Simulation summary

wurtzite GaN [P63mc], Ca migration by the vacancy mechanism, path: the lowest for long-range travel within one plane, on Ga's site, paired with a vacancy of Ga, charge -4 by DFT-PBEsol (remark: the pair may not be bound; a rival form or path lies close; not checked against measurements) -> activation volume for migration (positive when the barrier increases with pressure) -2.8 Å³, slope of migration energy vs. tensile biaxial strain in the (001) plane 39 meV/%, min. dE_m/dε over orientations (uniaxial stress ∥ [100], tensile ε > 0) -65 meV/%, highest change in migration barrier per unit tensile strain over all orientations, uniaxial stress along [100] 115 meV/%
CH3CH2C(O)CHCHCHCH/Ir(111) by RPBE//rev-vdW-DF2 (remark: the same calculation in rev-vdW-DF2 missed its lab check) -> formation energy w.r.t. CH4(g) + H2O(g) + H2(g) 8.23 eV
gas-phase dissociation HfMe3 → HfMe2 + CH3 by r2SCAN-D4//ωB97X-D3(BJ) (remark: not checked against measurements; the spin-orbit correction may lower a closed shell slightly too much) -> energy required to break the bond at T = 0 K 3.11 eV
atomic fluorine adsorbed on the silicon-terminated (111) surface of CoSi2, 5 F adatoms per cell (10.1 nm⁻²), the most weakly bound one in its preferred site while the rest remain adsorbed by rev-vdW-DF2 -> signed vertical distance of F above the clean slab's top atoms 1.59 angstrom, closest fluorine–silicon contact distance 1.62 angstrom, d(F–F) to the nearest other atom of the adlayer 2.85 angstrom, F Bader charge -0.80 e
Hf(CH3)2/HfSi(210) (Si termination, lattice parameters b < c < a) by rev-vdW-DF2 (remark: this method missed its lab check) -> formation energy, ΔE_form, using solid Hf, CH4 gas and H2 gas as references 0.41 eV
*CH3C(CH)OH → *CH3C(CH)O + *H over Ru(10-15) by RPBE//rev-vdW-DF2 (remark: not checked against measurements) -> ΔE_r (each adsorbed species calculated separately) -0.46 eV
Mo growth on Mo(110) by thermal ALD, half-cycle A: Mo(CH2CHCHCH2)3, half-cycle B: O3, doses: 10 Pa for 2 s then 100 Pa for 10 s, with 5 s purges by a mean-field microkinetic model on RPBE//rev-vdW-DF2 (worse than guessing on published processes) (remark: this model missed its lab check; depends on steps whose barriers are unknown; the precursor already loosens a ligand as it lands; the model has no sink for the precursor's carbon, so any that stays limits growth; saturation is unsure, as dense layers rebuild the surface) -> minimum ALD-window substrate temperature (50–400 °C scanned) 350 °C
NH3 on Si-terminated t-MoSi2(112), 1.24 nm² of surface per periodic cell by harmonic free energies on r2SCAN+rVV10//rev-vdW-DF2 (remark: not checked against measurements; rough, and ignores reactions) -> thermodynamic equilibrium coverage (T = 200 °C, p = 10 Pa NH3) 0.0 per nm², thermodynamic equilibrium coverage (T = 300 °C, p = 10 Pa NH3) 0.0 per nm², thermodynamic equilibrium coverage (T = 400 °C, p = 10 Pa NH3) 0.0 per nm²
reaction C6H6* → CHCHCHCHCHCH* on Cu(111) by RPBE//rev-vdW-DF2 (remark: not checked against measurements) -> ΔE_r (each adsorbed species calculated separately) 2.53 eV
one Ti atom on a free-standing octahedral (1T) HfS2 monolayer missing one S atom from its upper face by HSE06+rVV10 on r2SCAN+rVV10 geometries (remark: the same calculation in r2SCAN+rVV10 missed its lab check; a site away from the opening is lower) -> depth of the deepest binding site below the free-atom energy (positive if bound) 4.29 eV, lowest-energy-site energy with respect to an adatom on the pristine monolayer -0.49 eV
adlayer of dmap on Si-terminated NiSi2(111), 1.54 nm² cell, dmap: 1-dimethylamino-2-propoxide by RPBE//rev-vdW-DF2 (remark: not checked against measurements) -> mean formation energy per adsorbate at 0.7 per nm², referenced to CH4(g), H2O(g), NH3(g) and H2(g) 5.06 eV, mean formation energy per adsorbate at 1.3 per nm², referenced to CH4(g), H2O(g), NH3(g) and H2(g) 5.11 eV, mean formation energy per adsorbate at 2.0 per nm², referenced to CH4(g), H2O(g), NH3(g) and H2(g) 5.15 eV, mean formation energy per adsorbate at 2.6 per nm², referenced to CH4(g), H2O(g), NH3(g) and H2(g) 5.32 eV, mean formation energy per adsorbate at 3.3 per nm², referenced to CH4(g), H2O(g), NH3(g) and H2(g) 5.53 eV, mean formation energy per adsorbate at 3.9 per nm², referenced to CH4(g), H2O(g), NH3(g) and H2(g) 5.89 eV
hydroxylated m-ZrO2(-111) with 4.5 bridging OH/nm², H2O adsorbed on a full inhibitor layer of butanethiol (bound by BuSH + OH* → C4H9S* + H2O; 3.0 per nm²), cell footprint 1.33 nm² by transition-state theory on HSE06-D3(BJ)//r2SCAN+rVV10 (remark: r2SCAN+rVV10 missed its lab check on layers' densities and losses) -> E_a(molecular desorption, 250 °C) in the Arrhenius rate law 0.77 eV, log10 of the rate constant for non-dissociative desorption in s⁻¹ at 150 °C 7.1, log10 of the rate constant for non-dissociative desorption in s⁻¹ at 250 °C 8.9, log10 of the rate constant for non-dissociative desorption in s⁻¹ at 350 °C 10.1, log10 of the rate constant for non-dissociative desorption in s⁻¹ at 450 °C 10.9